Simulation summary

r2SCAN gives rhombohedral gold tantalum bromide AuTaBr6 in R-3 (under an applied pressure of 4 GPa) a theoretical band gap of 0.92 eV.

HSE12 predicts that trigonal Ga2Al4Sb5P in P3m1 has a theoretical band gap of 0.84 eV.

MVS gives rhombohedral calcium tungsten oxide in R-3m (constrained to the CaUO4 lattice) a theoretical band gap of 1.93 eV.

HSE06 gives Co2HfSi2 in I4/mmm (+2% uniaxial strain along [110]) a theoretical band gap of 0.00 eV.

r2SCAN gives scheelite-type strontium tungstate (-3.6% (110) biaxial strain) a theoretical band gap of 4.65 eV.

HSE06 gives hexagonal CrWPt6 intermetallic in P-6m2 a theoretical band gap of 0.00 eV.

HSEsol predicts that rhombohedral thulium thallium telluride TmTlTe2 in R-3m (remark: not the ground state) has a theoretical band gap of 0.00 eV.

GW (G0W0@HSE06) gives trigonal sodium lanthanum arsenide Na3LaAs2 in P-3m1 a theoretical band gap of 1.63 eV.

PBEsol predicts that W3Si2 in P4/mbm (+1% biaxial strain in the (001) plane) has a theoretical band gap of 0.00 eV.

HSE12 predicts that orthorhombic ruthenium tetraphosphide in C2221 has a theoretical band gap of 1.83 eV. Measurements on RuP4 (r, CdP4 type, P21/c) find a band gap of 0.38 eV (powder, 300 to 500 K, thermal gap, twice the resistivity activation energy, resistivity vs temperature).

sX-LDA predicts that triclinic C10H8Br2F2Sb2Pt in P-1 (+2% (100) biaxial strain) has a theoretical band gap of 0.68 eV.

HSE06 predicts that monoclinic Mn2Ag2AsS6 in C2/m (ordered, space group C2/m, 56% unlike pairs) has a theoretical band gap of 0.00 eV.

rVV10 gives tetragonal barium copper telluride BaCuTe2 in P4/nmm (+0.5% (001) biaxial strain) a theoretical band gap of 0.00 eV.

HISS+SOC predicts that hexagonal hafnium tin arsenide Hf6Sn2As in P-62m has a theoretical band gap of 0.00 eV.

HSE06+D3 gives C2H3P in Cmc21 (at 1.5 GPa) a theoretical band gap of 4.21 eV.

r2SCAN gives trigonal scandium copper indium oxide Sc2CuInO5 in P3m1 (under an applied pressure of 9 GPa) a theoretical band gap of 0.00 eV.